Simulation summary

Crystal; Symmetry; Case; Functional; Remark; γ_surf [J/m²]
Ni₃Pt₄(001) surface; I4/mmm; -; r2SCAN; -; 1.79
CaSnSe₂(101̄7) surface; R3̄m; -; r2SCAN+rVV10; -; 0.41
Ag₂BeSiO₄(101) surface; I4̄; different surface termination; r2SCAN; may be polar; 0.90
Ni₃Si₄(211) surface; Pnma; non-spin-polarized; r2SCAN; -; 1.30
Sr₂Pb(AsO₄)₂(112̄3) surface; R3̄m; -; PBEsol; -; 0.59
WGe₂(103) surface; I4/mmm; -; r2SCAN; -; 1.77
La₂Al₇(203̄) surface; C2/m; -; r2SCAN; -; 0.94
KAsO₃(102) surface; P1̄; -; r2SCAN; -; 0.24
NdRh2P2; P4/nmm; (112) surface; r2SCAN; -; 1.14
Hf₂Be₂Tl(111) surface; P4/mbm; -; r2SCAN; -; 2.11
Hf₂GeC MAX phase(0001) surface; -; -; r2SCAN; -; 2.30
Pt₃Si₄(112) surface; C2/m; -; r2SCAN; perhaps lowered by a distortion; 1.07